Computed values

According to HSE06+D3(BJ)//r²SCAN+rVV10, a 6-atom gold nucleus on the clean monoclinic HfO2(-111) surface (lowest total energy among the structures sampled, no cluster-surface reaction) (remark: the same calculation in r2SCAN+rVV10 missed its lab check; rests on an intact structure that is metastable against reacting with the surface) has an energy gain per atom on clustering of isolated adatoms (positive if clustering is favorable) of 1.32 eV, a per-atom atomisation energy of the adsorbed cluster into gas-phase atoms, leaving the clean slab of 2.50 eV and a fragmentation energy into adsorbed clusters of 4 and 2 atoms of 0.84 eV. At the r2SCAN meta-GGA level, Al migration by the vacancy mechanism in zinc-blende GaP [F-43m] (path: the lowest for long-range travel, on Ga's site, paired with a vacancy of Ga, charge -3) (remark: not checked against measurements) shows an activation energy for migration of 2.08 eV. According to r²SCAN-D4/SMD//B3LYP-D4, Si–O bond cleavage in Si(OH)3-OSi(OH)3 (a cluster model of SiO2) by OH⁻ in aqueous solution (4 additional explicit water molecules, 1 M etchant, associative mechanism) (remark: this method missed its lab check; the change with temperature is unreliable) has a log10 k (Eyring, per bond, k in s⁻¹, 80 °C, 1 M etchant) of 3.5. According to DD-PBE0 on r²SCAN+rVV10 geometries, SrTiO3 (perovskite, 8 f.u. cell, 6 Sn in place of Ti) (P21, one SQS, σ_ij = 0) (remark: not checked against measurements) has a calculated band gap E_g of 4.73 eV. At the RPBE//rev-vdW-DF2 level, atomic H adsorbed on Rh(111) precovered with 11.9 F per nm² (1.01 nm² cell) (remark: the same calculation in rev-vdW-DF2 missed its lab check on clean surfaces) shows a formation energy relative to H2(g) of 0.43 eV and an E_ads − E_ads(clean surface), positive if weaker of 0.81 eV. At the G₀W₀@r²SCAN + r²SCAN relaxation energies level, Rh on Ge's site in diamond-cubic Ge [Fd-3m] (remark: an unsure finite-size correction; spin-orbit coupling matters here, and is left out; less sure for a partly filled d or f shell; a charge may not be stable; not converged with the cell's size; not checked against measurements) shows a (+/0) level relative to the valence band maximum of 0.15 eV. According to RPBE-D3//r²SCAN+rVV10, CH3COOH adsorbed on clean Cu2O(111) (0.81 intact molecules per nm²) has an adsorption energy (negative if bound) of -1.35 eV. According to r2SCAN meta-GGA, an N dangling bond (backed by three Ga) near the interface of SiO2 on the polar faces of GaN (0.8 Å into the GaN from interface 2, the N face, (000-1), of GaN against SiO2, total charge +1, reaction: N-H + H on an anion → bare N + H2) (remark: one path at one site in one model; not checked against measurements) has an E_IS relative to isolated DB⁰ + H2(g) + h⁺ at the GaN VBM of -4.42 eV. At the BEEF-vdW on rev-vdW-DF2 geometries level, an ordered monolayer of the sulfonic acid C4H10O3S (R-SO3H → RSO3* + ½ H2, R = butyl) on clean tungsten (110) surface (areal density 4.04 nm⁻², 2-molecule supercell) (remark: this kind of calculation missed its lab check; such changes were mostly too negative) shows a Φ_coated − Φ_uncoated of -3.19 eV. According to PBEsol on HSE06 geometries, Cu on Ga's site in beta-Ga2O3 [C2/m] (charge 0, spin 1, on the Ga site with 6 O at a mean 2.00 Å, about Cs symmetry, nucleus: O with 2 Ga at 1.84 to 1.94 Å and 1 Cu at 1.97 Å, 1.97 Å from the atom with the most spin, mean of 2 alike) has an isotropic hyperfine parameter a for ¹⁷O of -25.8 MHz, an axial component of the ¹⁷O hyperfine tensor, (A∥ − A_iso)/2 of -14.8 MHz, an oxygen-17 quadrupole coupling constant (QCC) of 6.05 MHz and a Voronoi spin population of the atom of 0.182 electrons. At the r²SCAN with semicore states level, a Zn atom (bonded to 4 O at 1.98 to 2.04 Å) in amorphous oxide of In and Zn in the atomic ratio 1:1 (undefected host, quenched structure no. 3) (remark: such values missed their lab check; a learned potential made the glass; the sign means little, as η is near 1) shows a QCC C_Q for Zn-67 of 18.4 MHz. According to ωB97X-D3(BJ), the prereaction complex for the ligand exchange MoF6(g) + AlCl3(g) → MoClF5(g) + AlCl2F(g) (2S+1 = 1) has a ΔS(298 K, 1 bar) relative to separated reactants of -137.8 J/(mol K) and a total Hirshfeld charge of the reactant 1 fragment of 0.29 e.